DFT results

transition state for diffusion of F into the Mo/Si-terminated tetragonal MoSi2(110) surface, F coverage 1.9 nm⁻², path between the lowest-energy surface site and the lowest-energy site at 2.15–4.3 Å depth by rev-vdW-DF2 (remark: the saddle leads to a state with a displaced host atom) → F z-coordinate relative to the top atoms of the clean slab (positive towards vacuum) -2.79 Å, nearest-neighbor F–Si distance 1.86 Å, nearest-neighbor F–Mo distance 2.16 Å, F Bader charge -0.90 e
wurtzite AlN (space group P63mc), Li on Al's site next to a vacancy of N, charge 0, spin 1/2, about Cs symmetry, nucleus: Al with 4 N at 1.86 to 1.91 Å, 3.0 Å from the atom with the most spin, mean of 2 alike by r²SCAN on HSE06 geometries (remark: rough, as it's sensitive to the k-mesh; the isotropic part lacks core polarization) → isotropic hyperfine parameter a for ²⁷Al 11.7 MHz, ²⁷Al dipolar hyperfine coupling b (A∥ = a_iso + 2b) 0.88 MHz
(110) ZnF2, ligand transfer F* + GaCl3 → Cl* + GaFCl2, which hands Cl to a top Zn atom (originally bonded to 5 F), surface unit cell of 1.65 nm² by r²SCAN+rVV10 → zero-point energy contribution to the adsorption energy prior to reaction 0.04 eV, zero-point vibrational energy correction to the overall reaction energy, separated reactants to separated products -0.01 eV
amorphous InGaZnO4 with 6.9 OH per nm², band of the C-N stretch of NH bonded to C and Si (mixed with the rock of CH3 bonded to C; Si-N stretch of NH bonded to C and Si; one mode per cell) at the reacting site before the step O-H* + O-SiH2(NHtBu)* → (O)2SiH2* + tBuNH2 (earlier: SiH2(NHtBu)2 binds at O-H and loses NHtBu as tBuNH2), 1.2 nm² cell by r²SCAN+rVV10 (remark: one small patch, and a learned potential made the glass) → average length of the stretching bonds 1.481 Å, Cartesian interatomic force constant along the bond 15.1 eV/Å², portion of the band attributable to the stated motion 39 %
α-cristobalite SiO2(101) surface with 4.9 single silanol groups per nm², band of the bend of CH bonded to two C and Hf (mixed with the Si-O stretch of OH bonded to Si; the 4th highest in wavenumber of 5 such; 5 modes per cell) at the reacting site after the step O-Hf(C5H5)2Cl* + H2O → O-Hf(C5H5)2(OH)* + HCl (earlier: HfCp2Cl2 binds at O-H and loses Cl as HCl), 1.6 nm² supercell by rev-vdW-DF2 (remark: such values missed their lab check in r2SCAN+rVV10; the product may have lower forms) → mean harmonic wavenumber weighted by IR intensity 916 cm⁻¹
alumina (Al2O3), struck Al lattice atom, corundum-type, single 15.7 eV recoil event in a cell of 190 atoms at 0 K, primary knock-on atom bonded to 6 O, launched ~3° off [000-1] and 61° off the vector to a bonded neighbour, aimed to miss the Al atom 3.8 Å ahead by 0.2 Å by r2SCAN (remark: not checked against measurements) → stored energy of the relaxed damage 2.31 eV
clean (001) face of HfO2 in the monoclinic phase, C atom (bonded to 2 O, and to O and Hf of the surface) of intact adsorbed CO2, coverage 0.95 × 10¹⁴ cm⁻² by HSE06 ΔSCF on r²SCAN+rVV10 geometries (remark: not checked against measurements; the surface is metastable, as it has a lower form; less sure, as electrons probably drifted into a level that the hole pulls down) → C 1s XPS peak shift in binding energy, referenced to C with 2 bonded O neighbours in CO2 vapour -1.73 eV
one Mo adatom at the triangular-microfaceted B step of the Co(0001) surface by transition-state theory on RPBE (remark: the same calculation in r2SCAN+rVV10 missed its lab check on barriers; the search for paths was incomplete; a saddle lies slightly off the traced path) → jump rate per path over the step edge to the lower terrace at 25 °C 0.73 s⁻¹, jump rate per path over the step edge to the lower terrace at 100 °C 270 s⁻¹, jump rate per path over the step edge to the lower terrace at 250 °C 230000 s⁻¹, jump rate per path over the step edge to the lower terrace at 400 °C 9.6e+06 s⁻¹
monoclinic gallium oxide, (Li_Ga–v_O) defect complex, charge -2, on the O site with 3 Ga at 1.84 to 1.94 Å and the Ga site with 6 O at 1.94 to 2.07 Å, atom: Ga with 3 O at 1.90 to 1.95 Å and 1 Ga at 2.46 Å, 1.6 Å from the defect by PBEsol ΔSCF on r²SCAN geometries (remark: such values missed their lab check, which had only other elements) → Ga 2p binding energy shift with respect to the corresponding site in the pristine bulk -0.93 eV, Ga 2p BE shift referenced to the mean over Ga sites in the pristine host -0.87 eV
anion-substituted WZ Zn0.67Mg0.33O ([S] = 8.33% of anions), 0 GPa, Zn32Mg16O44S4 quasirandom supercell, single configuration by PBEsol (remark: not checked against measurements) → vL along c at constant D 6.64 km s⁻¹
amorphous In-Ga-Zn oxide (In:Ga:Zn = 2:1:3), O atom (bonded to 2 In, 1 Ga and 1 Zn; 3.65 Å from the defect) at interstitial H (charge +1; as a hydroxyl; nearest metals In at 2.5 Å, In at 2.7 Å, In at 2.8 Å, Zn at 2.9 Å and Zn at 3.1 Å) by LAK on r²SCAN geometries (remark: such values missed their lab check; a learned potential made the glass) → ¹⁷O quadrupolar coupling constant C_Q 1.28 MHz
divanadium nitride (V2N) (space group No. 162), interstitial C diffusion, pathway passes through substitutional C on the N site, with the N atom kicked out by r²SCAN+rVV10 on rescaled r²SCAN geometries (remark: not checked against measurements; the lowest interstitial has a host atom off its site, which may take a high barrier to reach; in the undisturbed crystal it would dissolve less, bind to vacancies more strongly and perhaps move faster) → diffusion barrier along [001] without ZPE correction 2.62 eV, migration energy Em along [001] including r2SCAN ZPE 2.61 eV
β-Si3N4(0001) with 6.0 NH2 and 6.0 NH per nm², reaction N-SiH2(NEt2)* + NH2 → N-SiH(NH2)(NEt2)* + H (ligand's substitution by a radical; following N-H* + SiH2(NEt2)2 → N-SiH2(NEt2)* + HNEt2; the grafted Si is bonded to one NH of the surface), 1.50 nm² cell by rev-vdW-DF2//r²SCAN+rVV10 (remark: not checked against measurements; a barrierless path may exist; a higher saddle may lie on the way; a lower path may exist) → energy of the transition state above the separated reactants -0.11 eV, Eb,rev referenced to the adsorbed products 0.80 eV
amorphous InGaZnO_x (In/Ga/Zn molar ratio 1/3/6), O atom (bonded to 1 Ga and 2 Zn; 2.94 Å from the defect) at interstitial H (charge +1; as a hydroxyl; nearest metals Zn at 2.4 Å, Zn at 2.4 Å, Zn at 2.5 Å, Ga at 2.6 Å and Zn at 2.6 Å) by r2SCAN (remark: not checked against measurements; a learned potential made the glass; without the cell's charged background, about 0.2 eV higher per unit of positive charge; with the core hole its sign may differ) → initial-state contribution to the O 1s binding energy shift from the average over O atoms in the defect-free film -0.07 eV, O 1s BE shift (initial state only, same atom, defective minus pristine) -0.20 eV
tetragonal (P42/nmc) Hf0.5Zr0.5O2 with Ti on 12.5% of the cation sites, clamped to the polar phase's (001) plane at -2% biaxial strain, in its own lowest orientation, one quasi-random Hf14Zr14Ti4O64 cell by r²SCAN+rVV10 (remark: the tetragonal cell is distorted, and is tetragonal only on average) → average dynamical charge of Ti, Born (transverse) 5.27 e, average dynamical charge of Hf, Born (transverse) 5.32 e, average dynamical charge of Zr, Born (transverse) 5.38 e, average dynamical charge of O, Born (transverse) -2.67 e
bulk BAs (F-43m) in which Se substitutes for 6.25% of the As (N_Se = 2.3×10²¹ cm⁻³), periodic dopants in the neutral charge state, lattice vectors of the r2SCAN-relaxed undoped host, spin-orbit effects omitted by HSE06 on r²SCAN geometries (remark: not checked against measurements) → shift of the valence band maximum on doping, referenced to the host atomic cores -0.143 eV, Bloch character retained by the valence band edge 99 %, Se share of the VB edge 2.8 %, CBM shift upon doping, with host-core alignment -0.200 eV, remaining spectral weight at the bottom of the conduction band 97 %, percentage contribution of selenium to the conduction band minimum (CBM) 7.0 %